crystal & space group & case & theory & remark & result \\
\hline
diamond cubic Si & Fd-3m & Cr interstitial next to substitutional Al (Cr$_\text{i}$–Al$_\text{Si}$), net spin 4 μB at charge +1 and 5 μB at charge 0 & HSE06 hybrid DFT & the carrier changes its orbital on the way; such barriers missed their lab check, and real ones can be far lower & electron capture barrier from Marcus theory (initial charge state +1) 2.27 eV; Marcus barrier for valence-band hole capture by the 0 charge state 0.16 eV \\
beta-Ga$_2$O$_3$ & C2/m & H interstitial next to a Li-on-Ga substitution (H$_\text{i}$–Li$_\text{Ga}$), on the Ga site with 4 O neighbours at a mean 1.84 Å, net spin 2 μB at charge +1 and 1 μB at charge 0 & HISS & such barriers missed their lab check, and real ones can be far lower & electron capture barrier from Marcus theory (initial charge state +1) 0.92 eV \\